Calculated properties

Formula; Space group; Theory; Harmonic average of the effective mass of holes over crystal directions [m₀]
Hf2ZrMoO8; Amm2, No. 38; GGA-PBE; 1.724